Calculated properties

Within r2SCAN+rVV10, germanium monoselenide (No. 58) is found to have a magnetic moment of 0.00 Bohr magnetons per atom. Within r2SCAN+rVV10, CsRb3Te3S3 (No. 1) is found to have a magnetic moment of 0.00 Bohr magnetons per atom. ordered Cd0.5Zn0.5As2 (No. 14) was studied in r2SCAN+rVV10, where its magnetic moment equals 0.00 Bohr magnetons per atom. Within r²SCAN, Mg2ZnN2 (No. 139) is found to have a magnetic moment of 0.00 Bohr magnetons per atom.